First-principles data

PET-OMat-S (machine-learned potential) gives TiSnBa2O6 (P4/mmm) (uniaxially strained by +0.5% along [100]) an energy relative to the unstrained cell of 0.226 meV/atom and a uniaxial stress, positive in tension of 1.033 GPa.
LDA predicts that lonsdaleite (carbon) has a bulk modulus of 467 GPa. Experimentally, C (diamond, Fd-3m) has a bulk modulus of 433 GPa.
rev-vdW-DF2 gives Cd3SnS4 (Pm) (at the lattice parameters of SnGe3S4) a calculated band gap of 0.0 eV.
PBE gives VHI (P63/mmc) a formation energy of 0.1 eV per atom.
r²SCAN+D3(BJ) gives Sn2GeSiO8 (P2/m) a hole mass (harmonic mean over directions) of 1.464 m_e.
HSE06@PBE gives HfGeZr2O8 (P1) a calculated band gap of 5.8 eV.
PET-OMAD-S+D3(BJ) (machine-learned potential) gives AlGa2ScN4 (Pm) (remark: without LO-TO splitting) a highest zone-center phonon frequency of 749 cm⁻¹.
PBE+U predicts that ZnV3O7 (R-3) has a volume of 12 Å³ per atom.
LDA gives In2GaSb3 (Imm2) (remark: doubtful) an elastic Debye temperature of 211.0 K.
PBE predicts that NiAs-type IrSn (P63/mmc) (+4.5% uniaxial strain along [1-100]) has a mean transverse strain of -1.727 %.
GFN1-xTB (tight binding) gives a sheet of WSSe (+1% equibiaxial in-plane strain) an energy relative to the unstrained cell of 2.604 meV/atom and a mean in-plane stress, positive in tension of 1.297 N/m.
TPSS gives Mn3Fe3Sn2N2 (P-4m2) (remark: doubtful: it includes the strain energy of another functional's geometry) a formation energy of -0.1 eV per atom.